Computed values

YCoF6 [No. 148] (on the lattice of InCoF6) was studied in PBEsol+DMFT, where its largest long-lived d-shell local moment in the paramagnetic state equals 3.810 μ_B and its largest instantaneous d-shell moment m_inst equals 3.832 μ_B.
Within PBEsol+DMFT, VRuIrGa [No. 216] (at 3 GPa) is found to have a largest long-lived d-shell local moment in the paramagnetic state of 0.826 μ_B, a largest instantaneous d-shell moment m_inst of 1.939 μ_B and a quasiparticle mass enhancement 1/Z of 1.720.
LaRu2SiAs [No. 107] was studied in PBEsol+DMFT, where its largest long-lived d-shell local moment in the paramagnetic state equals 0.034 μ_B, its largest instantaneous d-shell moment m_inst equals 1.449 μ_B and its quasiparticle mass enhancement 1/Z equals 1.078.
Mg2CoZn2Cu [No. 12] was studied in PBEsol+DMFT, where its largest long-lived d-shell local moment in the paramagnetic state equals 0.221 μ_B, its largest instantaneous d-shell moment m_inst equals 1.330 μ_B and its quasiparticle mass enhancement 1/Z equals 1.274.
Within PBEsol+DMFT, LN-type ZnTiO3 (+3% biaxial strain in the (0001) plane) is found to have a largest long-lived d-shell local moment in the paramagnetic state of 0.037 μ_B and a largest instantaneous d-shell moment m_inst of 1.164 μ_B.
Within PBEsol+DMFT, CuO [P42/mmc] (-1.2% uniaxial strain along [001]) is found to have a largest long-lived d-shell local moment in the paramagnetic state of 0.828 μ_B and a largest instantaneous d-shell moment m_inst of 0.936 μ_B.
Co7Al [No. 225] (+1.5% uniaxial strain along [001], other dimensions held) was studied in PBEsol+DMFT, where its largest long-lived d-shell local moment in the paramagnetic state equals 0.784 μ_B, its largest instantaneous d-shell moment m_inst equals 1.661 μ_B and its quasiparticle mass enhancement 1/Z equals 2.151.
Within PBEsol+DMFT, Y2NiZnSi2 [No. 25] is found to have a largest long-lived d-shell local moment in the paramagnetic state of 0.057 μ_B, a largest instantaneous d-shell moment m_inst of 0.991 μ_B and a quasiparticle mass enhancement 1/Z of 1.068.
Within PBEsol+DMFT, NbCuZn2 [No. 65] is found to have a largest long-lived d-shell local moment in the paramagnetic state of 0.096 μ_B, a largest instantaneous d-shell moment m_inst of 1.760 μ_B and a quasiparticle mass enhancement 1/Z of 1.089.
Ni2AuSn [Fm-3m] was studied in PBEsol+DMFT, where its largest long-lived d-shell local moment in the paramagnetic state equals 0.055 μ_B, its largest instantaneous d-shell moment m_inst equals 0.946 μ_B and its quasiparticle mass enhancement 1/Z equals 1.342.
PdPt3Ag [C2/c] was studied in PBEsol+DMFT, where its largest long-lived d-shell local moment in the paramagnetic state equals 0.096 μ_B, its largest instantaneous d-shell moment m_inst equals 0.766 μ_B and its quasiparticle mass enhancement 1/Z equals 1.037.
Within PBEsol+DMFT, NiSiO3 [R-3] (-0.75% uniaxial strain along [0001]) is found to have a largest long-lived d-shell local moment in the paramagnetic state of 1.883 μ_B and a largest instantaneous d-shell moment m_inst of 1.913 μ_B.
Within PBEsol+DMFT, ZrNbRu [No. 107] is found to have a largest long-lived d-shell local moment in the paramagnetic state of 0.073 μ_B, a largest instantaneous d-shell moment m_inst of 1.740 μ_B and a quasiparticle mass enhancement 1/Z of 1.095.
Within PBEsol+DMFT, Ir4PdPt3 [No. 139] (on the lattice of Co4PdPt3) is found to have a largest long-lived d-shell local moment in the paramagnetic state of 0.055 μ_B, a largest instantaneous d-shell moment m_inst of 0.815 μ_B and a quasiparticle mass enhancement 1/Z of 1.010.
HfCrSi2C4 [No. 156] was studied in PBEsol+DMFT, where its largest long-lived d-shell local moment in the paramagnetic state equals 1.569 μ_B and its largest instantaneous d-shell moment m_inst equals 2.321 μ_B.
MgHf2Rh [No. 99] (at 6 GPa) was studied in PBEsol+DMFT, where its largest long-lived d-shell local moment in the paramagnetic state equals 0.041 μ_B, its largest instantaneous d-shell moment m_inst equals 1.119 μ_B and its quasiparticle mass enhancement 1/Z equals 1.015.
NiCuS2 [No. 115] was studied in PBEsol+DMFT, where its largest long-lived d-shell local moment in the paramagnetic state equals 0.227 μ_B, its largest instantaneous d-shell moment m_inst equals 1.142 μ_B and its quasiparticle mass enhancement 1/Z equals 1.286.
SrMn2F6 [P-31m] was studied in PBEsol+DMFT, where its largest long-lived d-shell local moment in the paramagnetic state equals 4.917 μ_B and its largest instantaneous d-shell moment m_inst equals 4.925 μ_B.
IrNi2InC [No. 123] was studied in PBEsol+DMFT, where its largest long-lived d-shell local moment in the paramagnetic state equals 0.066 μ_B, its largest instantaneous d-shell moment m_inst equals 1.004 μ_B and its quasiparticle mass enhancement 1/Z equals 1.181.
V2SiMoC4 [No. 156] was studied in PBEsol+DMFT, where its largest long-lived d-shell local moment in the paramagnetic state equals 0.193 μ_B, its largest instantaneous d-shell moment m_inst equals 1.742 μ_B and its quasiparticle mass enhancement 1/Z equals 1.195.
Within PBEsol+DMFT, Mn3Pt2 [No. 123] (+1% uniaxial strain along [100]) (remark: not the ground state) is found to have a largest long-lived d-shell local moment in the paramagnetic state of 3.876 μ_B and a largest instantaneous d-shell moment m_inst of 3.989 μ_B.
Within PBEsol+DMFT, NiCo5 [P2/m] is found to have a largest long-lived d-shell local moment in the paramagnetic state of 0.863 μ_B, a largest instantaneous d-shell moment m_inst of 1.637 μ_B and a quasiparticle mass enhancement 1/Z of 2.317.
Within PBEsol+DMFT, Cu3Ni [Pm-3m] (on the lattice of Cu3Al) is found to have a largest long-lived d-shell local moment in the paramagnetic state of 0.244 μ_B, a largest instantaneous d-shell moment m_inst of 0.977 μ_B and a quasiparticle mass enhancement 1/Z of 1.437.
Ba2LaRuO6 [R-3] (+2% uniaxial strain along [11-20], other dimensions held) was studied in PBEsol+DMFT (remark: not the ground state), where its largest long-lived d-shell local moment in the paramagnetic state equals 2.404 μ_B and its largest instantaneous d-shell moment m_inst equals 2.711 μ_B.